First-principles data

PBE gives Tl₂CdBrCl₃ (P2₁/m) a ΔHf of -1.03 eV/atom.

r2SCAN+rVV10 gives Rb2(N3)Br (P4/mbm) a ΔHf of -0.83 eV/atom.

r2SCANh predicts that LiSrN (Pnma) has a ΔHf of -0.59 eV/atom.

r²SCAN gives Ba2InO3Cl (P4/nmm) a ΔHf of -2.59 eV/atom.

r2SCAN+rVV10 gives Li₇BeB₃N₆ (C2) a ΔHf of -0.96 eV/atom.

r2SCAN+D4 gives Ag₂BiTeI₃ (Cm) a ΔHf of -0.31 eV/atom.

r²SCAN predicts that Na₃CuFe₂O₆ (C2) has a ΔHf of -1.54 eV/atom.

r²SCAN gives Li₂BaSrI₆ (Amm2) a ΔHf of -1.76 eV/atom.

r²SCAN gives Cs₃FeO₃ (P6̄2m) a ΔHf of -1.46 eV/atom.

vdW-DF-cx predicts that LiGeN (P3m1) has a ΔHf of -0.41 eV/atom.

r2SCAN+rVV10 predicts that Cs₂SbICl₆ (Fm3̄m) has a ΔHf of -1.40 eV/atom.

r²SCAN gives CrSeI (F4̄3m) a ΔHf of -0.74 eV/atom.

r²SCAN gives TiRhGa (P6₃/mmc) a ΔHf of -0.76 eV/atom.

r²SCAN predicts that Mg3OsH6 (Amm2) has a ΔHf of -0.33 eV/atom.

r²SCAN predicts that TlBi₂O₆ (P4₂/mnm) has a ΔHf of -0.92 eV/atom.

r2SCAN+rVV10 gives CuCl₂·2H₂O (Pmna) a ΔHf of -0.98 eV/atom. When it is measured, the formation enthalpy is -821 kJ/mol for CuCl2(H2O)2 (298 K).

r2SCAN+rVV10 predicts that Ra₃AsI₃ (I4₁32) has a ΔHf of -1.77 eV/atom.

r²SCAN predicts that Mn₂CuAl (Fm3̄m) has a ΔHf of -0.14 eV/atom.

r2SCAN+U predicts that Na₅Al₃Cr₂O₁₀ (C2/m) has a ΔHf of -2.62 eV/atom.

HSE06 predicts that delafossite CuAlO2 (R-3m) has a ΔHf of -2.19 eV/atom.

r2SCAN+rVV10 gives Cr₂BrCl₃ (Pm) a ΔHf of -1.32 eV/atom.

r2SCAN+U gives Mn3Al8O18 (P-1) a ΔHf of -2.90 eV/atom.

HSE06 predicts that BC (C2/m) has a ΔHf of 0.18 eV/atom.

r2SCAN+U gives TiVO₄ (Cmmm) a ΔHf of -2.85 eV/atom.